First-principles data

## wurtzite zinc monoxide, Cu interstitial migration, path: the lowest for long-range travel within one plane, charge +1
PBEsol results
remark: a rival form or path lies close; not checked against measurements
lowest principal value of the saddle's elastic dipole less the ground state's orientation average (positive if it expands the crystal): -3.1 eV
middle principal value of the saddle's elastic dipole less the ground state's orientation average (positive if it expands the crystal): -2.5 eV
highest principal value of the saddle's elastic dipole less the ground state's orientation average (positive if it expands the crystal): -1.2 eV

## 4H-carborundum, Mg-O pair (Mg_Si–Oᵢ), 4H polytype, charge state 0, point group Cs
HSE06 at r2SCAN's lattice results
bond length O-C (at the defect): 1.296 Å

## gas-phase dissociative ionization e⁻ + ZrF4(PMe3) → ZrF3(PMe3) + F⁺ + 2 e⁻
ωB97M-V//ωB97X-D3(BJ) results
remark: not checked against measurements
thermochemical threshold energy at 0 K: 24.12 eV

## reaction Ru(cymene)(chd)(g) + 21 CH3OH(g) → Ru(s) + 21 HCHO(g) + 16 CH4(g), chd: 1,3-cyclohexadiene, cymene: p-cymene
ωB97M-V with measured sublimation enthalpies results
remark: this method missed its lab check
reaction enthalpy at 298 K: 6.28 eV

## interstitial hydrogen near the interface of a HfO₂/SiO₂ stack on Si₀.₅Ge₀.₅(001) strained to the Si lattice, 6.7 Å into the Si0.5Ge0.5 from interface 1, the upper (001) face of Si0.5Ge0.5 against SiO2, bonded to 1 Ge + 1 Si at charge +1, bonded to 1 Si at charge -1
HISS results
remark: one site in one model; includes a wider rearrangement of the stack; its depth differs with its charge; the same calculation in HSE06 missed its lab check
effective correlation energy U (charge 0): -0.50 eV

## SiH₄ on a ScSi(010) surface terminated by both Sc and Si atoms (indexed with c < a < b)
rev-vdW-DF2 results
shortest bond from adsorbate Si to surface Sc: 2.77 Å
shortest bond from adsorbate H to surface Sc: 1.98 Å
longest Si-H bond length within the adsorbate: 1.71 Å

## La₁₀Si₈O₃ (P6/mmm, #191), DFT-r2SCAN optimised crystal structure
r2SCAN + Boltzmann transport with a constant mean free path results
remark: this method missed its lab check; the bands' parts of the mean Hall coefficient nearly cancel, so unequal scattering could change even its sign
ordinary weak-field Hall coefficient at 295 K (negative if electron-like) (field along a): -1.03 ×10⁻¹⁰ m³/C
ordinary weak-field Hall coefficient at 295 K (negative if electron-like) (field along c): -11.3 ×10⁻¹⁰ m³/C
ordinary weak-field Hall coefficient at 295 K (negative if electron-like) (averaged over directions): -4.47 ×10⁻¹⁰ m³/C

## Mo₂N (dimolybdenum nitride) (I4₁/amd, #141), vacancies created by randomly removing Mo atoms, Mo-site fraction 18%, overall site fraction 12.0/100
PBEsol results
remark: the perfect host distorts too; even the perfect host changes shape in PBEsol, so it may not keep this structure
density of states at the Fermi level: 0.53 states/(eV atom)